First-principles data

DFT (PBE) predicts that Zr₂SiOS₂ in No. 129 has a net spin moment of 0.00 μB per atom.
DFT (PBE) predicts that NaLiGeO₃ in No. 5 has an enthalpy of formation of -1.83 eV/atom.